With vdW-DF2, we obtain for HfCp(NMe2)3 on bare Rh(111) (coverage 1.01 per nm², intact) (remark: the same calculation in r2SCAN+rVV10 missed its lab check; partly dissociated, with a bond stretched by over 18%) an adsorption energy (negative if bound) of -1.20 eV.
With rev-vdW-DF2, we obtain for MoOCl4 adsorbed on Mo(321) precovered with 5.4 Si per nm² (1.11 nm² cell) (remark: this method missed its lab check on clean surfaces; it may split as it lands) an adsorption energy E_ads (negative = bound) of -4.44 eV and a ΔE_ads relative to the clean surface (positive = weaker adsorption) of 2.43 eV.
Calculations on SiMe3(NHSiMe3) adsorbed on Ge(100)-(2×1), with one OH and one H on each dimer, and every OH on the same side of the row (coverage 0.78 per nm², intact) with r2SCAN+rVV10 (remark: not checked against measurements) yield an adsorption energy (negative if bound) of -0.92 eV.
With optB88-vdW//rev-vdW-DF2, we obtain for Sc(Me-amd)Cp2 adsorbed on Al/Sc-terminated Al3Sc(111) precovered with 2.5 CH3CH(CH2)CH3 per nm² (2.03 nm² cell, Me-amd: N,N'-dimethylacetamidinate) (remark: the same calculation in rev-vdW-DF2 missed its lab check on clean surfaces) an adsorption energy E_ads (negative = bound) of -1.64 eV and a ΔE_ads relative to the clean surface (positive = weaker adsorption) of -0.33 eV.